lateral F diffusion within the coincidence-lattice interface of Cu(111) on N-terminated TiN(111), 4:3 surface unit cells, twist angle 30°, in-plane strain in TiN of -2.4% and -2.4% / RPBE (remark: the same calculation in r2SCAN missed its lab check; an idealized interface) / F–V pair migration energy along [-101] (Cu sites) 0.57 eV / F–V pair migration energy along [1-21] (Cu sites) 0.57 eV